Calculated properties

## HfCl4 on β-Si3N4(10-10) with surface coverages of 4.5 NH2/nm² and 4.5 NH/nm², adsorbed without dissociation, 0.76/nm²
r²SCAN+rVV10 results
surface deformation energy: 1.07 eV
distortion energy of the adsorbate, E_dist,ads: 1.36 eV
interaction energy of the deformed adsorbate and surface: -4.56 eV
nonlocal dispersion contribution to the adsorption energy: -0.40 eV
ΔZPE_ads: 0.01 eV
highest harmonic vibrational frequency of the adsorbate: 347 cm^-1

## AlHMe2 adsorbed on bare Cu(111), adsorbed without dissociation, 1.14/nm²
r²SCAN+rVV10 results
surface deformation energy: 0.03 eV
distortion energy of the adsorbate, E_dist,ads: 0.81 eV
interaction energy of the deformed adsorbate and surface: -2.58 eV
nonlocal dispersion contribution to the adsorption energy: -0.37 eV

## F adsorbed on the clean a-Al2O3 surface, coverage of 0.90 nm⁻²
r²SCAN+rVV10 results
remark: one small patch, and a learned potential made the glass; a bond of the surface opens
surface deformation energy: 3.98 eV
interaction energy of the deformed adsorbate and surface: -7.31 eV
nonlocal dispersion contribution to the adsorption energy: -0.07 eV
ΔZPE_ads: 0.07 eV
highest harmonic vibrational frequency of the adsorbate: 607 cm^-1

## HCOOH adsorbed on fluorinated wurtzite ZnO(10-10), with 11.9 F per nm², coverage 0.75 per nm², intact
r²SCAN+rVV10 results
remark: the surface is metastable, as it has a lower form; at best metastable, as a reacted form is lower in r2SCAN+rVV10
surface deformation energy: 0.49 eV
distortion energy of the adsorbate, E_dist,ads: 0.14 eV
interaction energy of the deformed adsorbate and surface: -1.84 eV
nonlocal dispersion contribution to the adsorption energy: -0.24 eV
ΔZPE_ads: 0.06 eV
highest harmonic vibrational frequency of the adsorbate: 3105 cm^-1

## HfBr4 adsorbed on hydroxylated monoclinic HfO2(-111), with 2.3 terminal OH and 2.3 bridging OH per nm², coverage 0.76 per nm², intact
r²SCAN+rVV10 results
remark: at best metastable, as a reacted form is lower in r2SCAN+rVV10; a bond of the surface opens
surface deformation energy: 2.60 eV
distortion energy of the adsorbate, E_dist,ads: 3.10 eV
interaction energy of the deformed adsorbate and surface: -8.71 eV
nonlocal dispersion contribution to the adsorption energy: -0.81 eV
ΔZPE_ads: 0.02 eV
highest harmonic vibrational frequency of the adsorbate: 233 cm^-1

## Ti(NMe2)4 adsorbed on Si(100)-(2×1), with one Cl on each dimer atom, adsorbed without dissociation, 0.85/nm²
r²SCAN+rVV10 results
remark: the gap nearly closes, so it's sensitive to the cell and method
surface deformation energy: 0.00 eV
distortion energy of the adsorbate, E_dist,ads: 0.02 eV
interaction energy of the deformed adsorbate and surface: -0.60 eV
nonlocal dispersion contribution to the adsorption energy: -0.45 eV

## HF adsorbed on the clean InAs(110) surface, adsorbed without dissociation, 0.64/nm²
r²SCAN+rVV10 results
surface deformation energy: 0.06 eV
distortion energy of the adsorbate, E_dist,ads: 0.04 eV
interaction energy of the deformed adsorbate and surface: -0.68 eV
nonlocal dispersion contribution to the adsorption energy: -0.08 eV
ΔZPE_ads: 0.04 eV
highest harmonic vibrational frequency of the adsorbate: 3247 cm^-1

## PH3 adsorbed on bare NiSi(010), in the setting Pnma, whose b is the shortest axis, coverage 0.89 per nm², intact
r²SCAN+rVV10 results
remark: the thin slab distorts; the surface is metastable, as it has a lower form; at best metastable, as a reacted form is lower in r2SCAN+rVV10
surface deformation energy: 0.13 eV
distortion energy of the adsorbate, E_dist,ads: 0.04 eV
interaction energy of the deformed adsorbate and surface: -1.45 eV
nonlocal dispersion contribution to the adsorption energy: -0.20 eV
ΔZPE_ads: 0.09 eV
highest harmonic vibrational frequency of the adsorbate: 2422 cm^-1